| Formula | Case | Method | Result |
|---|---|---|---|
| one H<sub>2</sub>O on free-standing 1L h-BN with a ring hexavacancy (6 edge atoms, one H each) | in the van der Waals well | r²SCAN+rVV10 | centre-of-mass height above the mid-plane of the sheet 1.92 Å; centre-of-mass distance from the centre of the defect measured parallel to the sheet 0.69 Å; angle between the line from the molecule's O to the mean of its H and the normal that points away from the sheet 51 degrees; Bader charge q of the molecule -0.01 e; shortest contact distance d<sub>min</sub> from H in the molecule to N in the sheet 2.35 Å; shortest distance from the molecule's H to the sheet's H 2.11 Å |
| one CO molecule on free-standing graphene with a six-atom hole (one ring) whose 6 rim atoms each carry one H | in its physisorption well | r²SCAN+rVV10 | centre-of-mass height above the mid-plane of the sheet 2.77 Å; centre-of-mass distance from the centre of the defect measured parallel to the sheet 0.68 Å; angle between the line from the molecule's O to its C and the normal that points away from the sheet 154 degrees; Bader charge q of the molecule 0.00 e; shortest contact distance d<sub>min</sub> from C in the molecule to H in the sheet 2.79 Å; shortest distance from the molecule's C to the sheet's C 3.43 Å |